Within r²SCAN+SOC, trigonal Ti-Ta-W compound TiTa2W3 in P-3m1, trigonal is found to have a calculated VBM–CBM gap of 0.00 eV.
Within DFT-PBEsol, monoclinic Nb-Ni-Ru compound Nb8Ni3Ru in C2/m, monoclinic is found to have a lowest optical phonon frequency at Γ (imaginary shown as negative) of 89.36 1/cm.
rhombohedral Tl3AsSe3 in R3m, rhombohedral (external pressure of 0.5 GPa) was studied in hybrid DFT (HSE06), where its ΔV/V equals -3.241 %.
tetragonal SnSbO2I in I4mm, tetragonal was studied in DFT (r2SCAN), where its ΔEf equals -1.16 eV per atom.
Within DFT-PBEsol, SiN2 in Pa-3 (-2.4% biaxial strain in the (001) plane) is found to have a lowest optical phonon frequency at Γ (imaginary shown as negative) of 400.1 1/cm, an ε∞ (isotropic average) of 5.475 and a static refractive index n(0) averaged over directions of 2.340.
orthorhombic YAgSSe in Cmm2, orthorhombic (under uniaxial strain of +0.75% in the [010] direction) was studied in r²SCAN+D3(BJ)-ATM, where its strain energy equals 0.367 meV/atom and its tension-positive uniaxial stress equals 0.685 GPa.
rhombohedral cadmium mercury zinc sulfide (CdHgZn2S4) in R3m, rhombohedral was studied in SevenNet-0 (machine-learned potential), where its stiffness matrix element C44 equals 15.93 GPa, its isotropic Poisson ratio (VRH) equals 0.352, its aggregate compressional wave velocity VP equals 4.059 km/s, its S-wave velocity of the polycrystalline material equals 1.940 km/s and its Debye temperature from elastic constants equals 227.4 K.
rhombohedral zinc tin bromide (ZnSnBr6) in R-3, rhombohedral was studied in DFT (LDA), where its electron band mass equals 0.23 m_e.